Simulation summary

When BaSr2V3O9 in P-3m1 is calculated with r2SCAN meta-GGA, the formation energy is -3.0 eV per atom.